Mo₃VSe₈ (Pmm2, No. 25), neutral Mo vacancy (Vac_Mo) (site 3 of 3), supercell size: 24 atoms by r2SCAN+rVV10 -> D(E) averaged from about 0.4 eV below to about 0.4 eV above E_F 0.621 states/eV per atom
silver aluminum sulfide (AgAlS₂) (P3m1, No. 156), Co substituting for Ag (Co_Ag), with 11.1% cobalt by MVS -> total spin magnetic moment of the cell 1.999 μB, maximum site-projected spin moment 1.955 μB
MnBiS2Br (C2/m), Cd substituting for Mn (next to 4 Br and 2 S), 1 in 6 by DFT (LDA) (remark: not the ground state) -> computed maximum gap around the Fermi energy 0.554 eV, computed HOMO-LUMO energy gap ΔE_HL 0.554 eV
Sc₈InS₄(101) surface (I4/m, No. 87), film 3.4 angstroms in thickness by PET-OMat-S (machine-learned potential) -> γ_surf 1.07 J/m²
Hf2Ti2BiSb (I4mm) by HISS -> computed E_g 0.00 eV
TmPd₂Si₂ (I4/mmm, No. 139) by DFT-r2SCAN (remark: doubtful: it includes the strain energy of another functional's geometry) -> E_form -0.87 eV atom⁻¹
MnCoNi₂(100) surface (I4/mmm, No. 139), film 5.2 angstroms in thickness by DFT-r2SCAN (remark: doubtful: it includes the strain energy of another functional's geometry) -> γ_surf 2.13 J/m²
CrGe₂ (Pnma, No. 62) by PBEsol+DMFT -> largest local d moment surviving at long times in the paramagnet 0.158 μB, max. instantaneous d moment 1.920 μB, quasiparticle mass enhancement 1/Z 1.265
Co₄CuAl₅ (P4/mmm, No. 123), Sn substituting for Al (Sn_Al) (site 1 of 3), with 4% tin by DFT-PBEsol -> D(E) averaged from about 0.4 eV below to about 0.4 eV above E_F 0.481 states/eV per atom
Ta₃TiRu₂Rh₂Co₄Al₄ (Fmm2, No. 42) by PET-OMat-S (machine-learned potential) -> E_form -0.61 eV atom⁻¹
chalcopyrite ZnSiAs2, boron substituting for zinc, 1 in 8 by DFT-PBEsol -> ΔE_sub 2.04 eV
GaAl₅As₄Sb₂ (P3m1, No. 156), neutral As vacancy (V_As) (site 3 of 4), supercell size: 48 atoms by DFT-PBEsol (remark: doubtful) -> total spin magnetic moment of the cell 0.333 μB, maximum site-projected spin moment 0.029 μB
LaPt(110) surface (Fm3̄m, No. 225), film 8.4 angstroms in thickness by DFT-HSE06 -> D(E) averaged from about 0.2 eV below to about 0.2 eV above E_F 0.563 states/eV per atom
Cr₂ZnC (R3̄m, No. 166) by PBEsol+DMFT -> largest local d moment surviving at long times in the paramagnet 0.450 μB, max. instantaneous d moment 1.989 μB, quasiparticle mass enhancement 1/Z 1.427
Ti₂WP₂ (P4/mbm, No. 127) by DFT (LDA) -> D(E) averaged from about 0.4 eV below to about 0.4 eV above E_F 0.577 states/eV per atom
Ca2Au4AgAl3 (P-4m2), neutral Ca vacancy, 30-atom cell, from the pure elements by SevenNet-l3i5 (machine-learned potential) -> formation energy E_f 2.74 eV